Formula  Symmetry  System  Theory  Remark  Result
ZrO<sub>2</sub>(-111) (monoclinic, clean surface)  -  I atom (in I3Ti; bonded to Ti, and to 2 Zr of the surface) of reacted TiI4 (split into I3Ti (on O and Zr) and I (on Zr)), areal coverage of 0.75 per square nanometer  r2SCAN on r2SCAN+rVV10 geometries  other products may be lower  Bader charge of I (ground state) -0.58 e; Bader charge of I (with the core hole, counting its charge) 0.04 e; adsorbate's gain of Bader electrons with the core hole (which overstates the charge transfer) 0.22
IrO<sub>2</sub>  P4<sub>2</sub>/mnm  I hopping between interstitial positions, highest saddle point along the three-dimensional migration path, I adjacent to 5 O and 2 Ir  r2SCAN  -  Bader charge of I 1.33 e; Bader volume of I 15.5 Å³